| Crystal | Space group | System | Theory | Remark | Result |
|---|---|---|---|---|---|
| Nb2O3 | R-3 | (0001) surface, 9.6 Å film | vdW-DF3-opt2 | doubtful: it includes the strain energy of another functional's geometry | surface energy σ 1.93 J/m2 |
| La4As3Se | P2/c | neutral As vacancy (site 1 of 3), 32-atom cell, from the pure elements | r2SCAN | - | defect formation energy 4.38 eV |
| Mn4GeS8 | R-3m | neutral Mn vacancy (site 1 of 2), 26-atom cell, from the pure elements | r2SCAN-L | doubtful: it includes the strain energy of another functional's geometry | defect formation energy 0.74 eV |
| CoLaGe3(100) | I4mm | 8.6 Å film | optPBE-vdW | doubtful: it includes the strain energy of another functional's geometry | surface energy σ 1.04 J/m2 |